WRu3N4 (space group P3m1, no. 156), constrained to the WMo3N4 lattice by HISS+SOC => density of states within about 0.2 eV of the Fermi level 0.233 states/eV per atom
LaCoAl5 (space group P4/mmm, no. 123) by PBEsol => density of states within about 0.2 eV of the Fermi level 0.278 states/eV per atom
PbSWO6 (space group P3, no. 143) by PBEsol => elastic constant C33 44.56 GPa, elastic constant C44 24.89 GPa, Poisson's ratio (Hill average) 0.279, longitudinal speed of sound in a polycrystal 3.354 km/s, transverse speed of sound in a polycrystal 1.857 km/s, elastic Debye temperature 252.2 K
MgCd2BiClI2 (space group Pm, no. 6) by r2SCAN => formation energy -0.79 eV per atom